Formula	Space group	Case	Method	Remark	Result
orthorhombic Cl6 Ho1 Sc1	F222, no. 22	-	r2SCAN+rVV10	-	density 3.15 g cm⁻³; formation energy with respect to competing phases 7 meV per atom
monoclinic F1 I1 Te1 Th1	P21/m, no. 11	(001)-oriented surface	r2SCAN+rVV10	-	ionization potential (same functional as the slab calculation) 5.88 eV; electron affinity calculated with the slab's functional 3.85 eV
cubic As4 Ir4 K3	I-43m, no. 217	(110)-oriented surface, alternative slab cut	r2SCAN+rVV10	-	surface formation energy 0.97 J m-2
Ra3Sc2O6	Pc	-	hybrid DFT (HSE06)	-	theoretical Eg 3.39 eV
Re(0001) with a surface layer of Pt3Sn (T = 250 °C, strain = −1.5%)	-	-	VASP (RPBE)	-	energy of the most favorable exchange with the second layer 1.06 eV; ΔE_ads(CO) -0.471 eV; metal–adsorbate stretching frequency of CO adsorbed atop 424 cm-1; atop CO C-O stretch 2060 cm-1
orthorhombic Ni3 Sc2	Immm, no. 71	H_i center	DFT (r2SCAN)	-	H binding energy (one added atom) 0.36 eV; effective volume of one added hydrogen atom 1.7 Å3; change in the cell's net magnetic moment due to a single hydrogen interstitial 0.00 μ_B
orthorhombic barium zincate	Cmcm, no. 63	-	DFT (r2SCAN)	-	magnetic moment per atom 0.00 μB per atom
orthorhombic As1 O5 Ta1	Pca21, no. 29	-	r2SCAN, of the electrons alone, at long wavelengths	-	real part of the refractive index 1.902; birefringence Δn 0.068
trigonal I3 Li5 Te1	P-3m1, no. 164	-	hybrid DFT (HSE06)	-	theoretical smallest valence-to-conduction band separation at the same k-point 3.86 eV
tetragonal Al3 Au1 Os2	P4/mmm, no. 123	-	DFT (r2SCAN)	-	magnetic moment per atom 0.00 μB per atom
cubic antiperovskite Ba3SnO	-	(211)-oriented surface	DFT-PBE	-	work function 2.15 eV
BaPdAl	P63/mmc	-	DFT (r2SCAN)	-	density 5.33 g cm⁻³; cohesive energy 3.78 eV/atom; D(EF) 0.727 per eV per atom
Th3Si5	P-62m	-	r2SCAN+rVV10	-	theoretical Eg 0.00 eV
B2 LaAg	-	-	DFT-PBE	-	density 7.29 g cm⁻³; formation energy with respect to competing phases 9 meV per atom; cohesive energy 3.65 eV/atom; D(EF) 1.03 per eV per atom
tetragonal sodium bismuth fluoride	I41/amd, no. 141	-	DFT (r2SCAN)	-	ΔEf -2.75 eV/atom
Ta-doped WSe2 (10^19.7 cm⁻³) grown at 600 °C with an anion share of 0.3	-	-	VASP (PBEsol with hybrid band edges)	an upper limit	compensating charge density (log10 of the value in cm⁻³) 12